{"formula": "WSc2Te5", "sg": "C2/m", "xc": "r²SCAN+rVV10", "net magnetic moment [μB/atom]": 0.0}
{"formula": "VCrKOS2", "sg": "Imma", "xc": "r²SCAN", "net magnetic moment [μB/atom]": 0.0}
{"formula": "HfBiYO5", "sg": "P2_12_12_1", "xc": "r²SCAN+rVV10", "net magnetic moment [μB/atom]": 0.0}
{"formula": "CuCaSeF", "sg": "P4/nmm", "xc": "r²SCAN", "shear modulus [GPa]": 34, "Young's modulus [GPa]": 89}
{"formula": "magnesium aluminium oxide spinel", "sg": "Fd-3m", "xc": "r²SCAN", "net magnetic moment [μB/atom]": 0.0}
{"formula": "CoYC2", "sg": "Amm2", "xc": "r²SCAN", "formation energy [eV/atom]": -0.4}
{"formula": "Ni3WP4", "sg": "P-6m2", "xc": "r²SCAN+rVV10", "density [g/cm³]": 7.77, "energy above competing phases [meV/atom]": 220, "cohesive energy [eV/atom]": 4.95, "states at Fermi level [per eV per atom]": 0.50}
{"formula": "Ga3Co2", "sg": "P4/mmm", "xc": "r²SCAN", "bulk modulus [GPa]": 127}
{"formula": "Cu8YSr3O16", "sg": "P-4", "xc": "r²SCAN", "volume [Å³/atom]": 12}
{"formula": "black arsenic", "xc": "G0W0@HSE06 with spin-orbit coupling", "inversion energy by G0W0 (negative if inverted) [eV]": 0.47, "margin of the class by G0W0 [eV]": 0.47, "lasting inversion energy by G0W0 [eV]": 0.47}
{"formula": "Ru7C", "sg": "P-3m1", "xc": "r²SCAN", "density [g/cm³]": 11.82, "energy above competing phases [meV/atom]": 146, "cohesive energy [eV/atom]": 6.32, "states at Fermi level [per eV per atom]": 0.72}
{"formula": "Ga2Ir3FeMn6", "sg": "I-4m2", "xc": "r²SCAN", "formation energy [eV/atom]": -0.4}
{"formula": "IrTi3Sc2O12", "sg": "P321", "xc": "r²SCAN+U", "density [g/cm³]": 5.17, "energy above competing phases [meV/atom]": 29}
{"formula": "CoNiMgCuSe4", "sg": "Cmm2", "xc": "r²SCAN+rVV10", "density [g/cm³]": 5.55, "energy above competing phases [meV/atom]": 150, "cohesive energy [eV/atom]": 3.80, "states at Fermi level [per eV per atom]": 0.49}
{"formula": "SnK3Te3", "sg": "C2/m", "case": "(11-1) face", "xc": "r²SCAN", "surface energy [J/m2]": 0.2}
{"formula": "Ta2ZrC", "sg": "P6_3/mmc", "case": "no spin", "xc": "r²SCAN", "density [g/cm³]": 11.95, "cohesive energy [eV/atom]": 7.68, "states at Fermi level [per eV per atom]": 0.882}